GW (G0W0 from PBE) predicts that CsYHgBr6 in P312 (at 3 GPa) has a calculated min. direct gap of 3.510 eV.
vdW-DF-cx predicts that hcp Fe (+2.25% shear strain between [0001] and [1-100]) has a frequency of the lowest Γ-point optical mode (negative values denote imaginary frequencies) of 241.7 cm-1.
Stillinger-Weber (force field) gives CdHgSeTe in Pm (-0.8% uniaxial strain along [001]) a strain-induced change in total energy of 0.321 meV/atom and a tension-positive uniaxial stress of -0.417 GPa.
DFT-PBEsol predicts that Cs2KIrH6 in Fm-3m has a ΔH_f of -0.39 eV per atom.
DD-RSH-CAM gives CdF₆K₂Zn in Fm3̄m a calculated min. direct gap of 9.895 eV.
GFN1-xTB (tight binding) gives B20 CoSi in P2₁3 (-2.4% uniaxial strain along [110]) a frequency of the lowest Γ-point optical mode (negative values denote imaginary frequencies) of 163.6 cm-1.
DFT-r2SCAN gives Cu₂O₂Sr in I4₁/amd (+1.6% uniaxial strain along [110]) a frequency of the lowest Γ-point optical mode (negative values denote imaginary frequencies) of 56.50 cm-1, a mean electronic dielectric constant ε_∞ of 5.544 and a directionally averaged long-wavelength refractive index of 2.355.
HSE06+D3(BJ) predicts that GeS₄Si in P2₁ has a calculated band-gap energy of 3.57 eV.
DFT-PBEsol gives orthorhombic BeN₂Si in Pna2₁ (at 2.5 GPa) a frequency of the lowest Γ-point optical mode (negative values denote imaginary frequencies) of 287.4 cm-1, a mean electronic dielectric constant ε_∞ of 4.594 and a directionally averaged long-wavelength refractive index of 2.143.
DFT (LDA) gives SrLaAuGa in F-43m a ΔH_f of -0.58 eV per atom.
DFT-PBEsol predicts that CaCoO₈S₂ in C2/m has a total magnetic moment per atom of 0.25 Bohr magnetons per atom.
DFT-r2SCAN predicts that Co₄NiRu₃ in C222 (remark: without LO-TO splitting) has a highest-frequency Γ mode without LO–TO splitting of 249 cm-1.
r²SCAN+D3(BJ) gives Se₄TiZr in P2/m (+1.5% biaxial strain in the (100) plane) a frequency of the lowest Γ-point optical mode (negative values denote imaginary frequencies) of -25.18 cm-1.
DFT-PBEsol predicts that Al₂CaCd₂Se₆ in P1 has a conduction-band effective mass of 0.22 mₑ.
DFT-PBEsol gives PbS₂Zn in Pmn2₁ (remark: without LO-TO splitting) a highest-frequency Γ mode without LO–TO splitting of 335 cm-1.
DFT-PBEsol gives AlNbNiRu in P4mm a bulk modulus B_0 of 203 GPa.
MS1 gives Mg₃Rh₄V in P4/mmm an atomic volume of 14.3 Å³ per atom.
In the lab, unstrained AlGeMn (Cu2Sb type, P4/nmm) shows a saturation moment per atom of 0.567 μB (spontaneous moment). WC predicts that C38-type AlGeMn (-1% uniaxial strain along [001]) has a total magnetic moment per atom of 0.66 Bohr magnetons per atom.
rVV10 predicts that Pt₂S₂Te₄Zr in P3m1 (+1.5% biaxial strain in the (0001) plane) has a calculated band-gap energy of 0.00 eV.
DFT-HSE06 predicts that GeN₂PV₄ in P6̄m2 has a ΔH_f of -0.86 eV per atom.
MS0 gives AsCaCdSbSr in Cmc2₁ (-2% uniaxial strain along [100]) an atomic volume of 29.5 Å³ per atom.
DFT-PBEsol gives Ba3NiO4 in R-3c (-1.2% uniaxial strain along [11-20]) (remark: without LO-TO splitting) a highest-frequency Γ mode without LO–TO splitting of 608 cm-1.
DFT-r2SCAN gives Mg₄S₅Zn in I4̄m2 a ΔH_f of -1.52 eV per atom.
DFT-PBEsol predicts that BeCo₃Ta₂ in R3̄m has a D(E) averaged from about 0.2 eV below to about 0.2 eV above E_F of 0.942 states/eV per atom, a G_H of 114.0 GPa, a Young's modulus E in the Hill approximation of 296.9 GPa, an elastic stiffness c11 of 441.9 GPa, an elastic stiffness c12 of 165.4 GPa and an elastic stiffness c13 of 152.5 GPa.